- the first transition state in the aqueous cleavage of the Zr-O bond of Zr(OH)2F-OZr(OH)3 (a cluster model of ZrO2) by F⁻, 3 further explicit waters, etchant at 1 mol/L, a path on which the metal first binds the new group; at this point: Zr-F forms and H transfer: B3LYP-D4/C-PCM Zr–O_LG distance (LG: leaving group) 2.070 Å, unsigned wavenumber of the imaginary mode 120 cm⁻¹, d(Zr–F) of the forming bond 3.026 Å, bond angle between the attacking and departing groups 51 degrees
- low-density non-crystalline InGaZnO$_4$ (mass density 4.75 g/cm³), O atom (bonded to 1 In, 1 Ga and 1 Zn; 3.41 Å from the defect) at an O vacancy holding one H (charge -1; as H on metal; the missing O was bonded to 2 In and 1 Ga; nearest metals Ga at 1.6 Å, In at 2.3 Å, Ga at 3.3 Å, In at 3.6 Å and In at 3.7 Å): r²SCAN (remark: such values missed their lab check; a learned potential made the glass; metals trap two of the electrons, and in HSE06 such forms are almost never as stable as charge +1) ¹⁷O C_Q 4.79 MHz, asymmetry parameter η of the electric field gradient tensor 0.52
- wurtzite ZnO containing 50 at.% beryllium relative to total cations, 0 GPa, one Zn$_{24}$Be$_{24}$O$_{48}$ quasirandom supercell, lowest of the unconstrained ferroelectric switching paths found, 48 formula units: r2SCAN+rVV10 (remark: not checked against measurements) energy barrier for polarization reversal 39.8 meV per formula unit
- atomic Al adsorbed on Al/Ni-terminated NiAl(110) precovered with 10.7 O per nm², cell cross-section 0.94 nm^2: rev-vdW-DF2 shortest Al–Ni bond length between adsorbate and surface 2.44 Å, nearest-neighbour distance from adsorbate Al to surface Al 2.70 Å
- an O vacancy near the interface of amorphous HfO2 on amorphous InGaZnO4, 5.7 Å into the amorphous HfO2 from interface 1: TASK (remark: one site in one model; shallow levels aren't counted; a lower structure may be missing) most stable charge state over the full E$_F$ range of the a-InGaZnO$_4$ bandgap 2 e
- HCHO* on Si-terminated TiSi$_2$(021) (C49 phase, cell with a < c < b): detailed balance with unit sticking on RPBE//rev-vdW-DF2 (remark: the same calculation in rev-vdW-DF2 missed its lab check on binding energies; the surface itself rearranges) log10(k$_d$/s⁻¹) for desorption at 200 °C 6.5, log10(k$_d$/s⁻¹) for desorption at 300 °C 8.4, log10(k$_d$/s⁻¹) for desorption at 400 °C 9.7
- pristine Ir(111), C atom (in C6H18N3Si; bonded to 3 H and N; C-N 1.48 Å; one of 5 alike) of reacted SiH(NMe2)3 (split into C6H18N3Si (on Ir) and H (on Ir)), surface concentration Γ = 0.98 nm⁻²: r2SCAN ΔSCF on r2SCAN+rVV10 geometries (remark: its lab check passed, but had no case like this; other products may be lower) BE(C 1s) relative to the Fermi edge with single-line experimental calibration 285.45 eV
- the gas-phase insertion MoF6 + SiCl2 → Mo(SiCl2F)F5: ωB97X-D3(BJ) (remark: a species has a lower, rearranged form) Mo···F distance for the cleaved bond in the product 3.33 Å, Mayer bond index for the cleaved Mo-F bond in the product 0.00, length of the newly formed Mo–Si bond in the product 2.53 Å, MBO of the newly formed Mo–Si bond in the product 0.86, length of the newly formed Si–F bond in the product 1.58 Å, MBO of the newly formed Si–F bond in the product 1.20